Computed values

When a pair of neutral F and Mn atoms in vacuum (collision: head-on, energy: CM frame, electronic state: lowest found) is calculated with scalar-relativistic PBE0 (remark: not checked against measurements), the minimum internuclear distance at a collision energy of 1 eV is 1.336 Å, the minimum internuclear distance at a collision energy of 3 eV is 1.285 Å, the minimum internuclear distance at a collision energy of 10 eV is 1.170 Å, the minimum internuclear distance at a collision energy of 30 eV is 0.997 Å, the minimum internuclear distance at a collision energy of 100 eV is 0.754 Å and the minimum internuclear distance at a collision energy of 300 eV is 0.564 Å.

When a pair of neutral Ge and Kr atoms in vacuum (collision: head-on, energy: CM frame, electronic state: lowest found) is calculated with scalar-relativistic PBE0 (remark: not checked against measurements), the minimum internuclear distance at a collision energy of 1 eV is 2.246 Å, the minimum internuclear distance at a collision energy of 3 eV is 1.987 Å, the minimum internuclear distance at a collision energy of 10 eV is 1.678 Å, the minimum internuclear distance at a collision energy of 30 eV is 1.392 Å, the minimum internuclear distance at a collision energy of 100 eV is 1.081 Å and the minimum internuclear distance at a collision energy of 300 eV is 0.827 Å.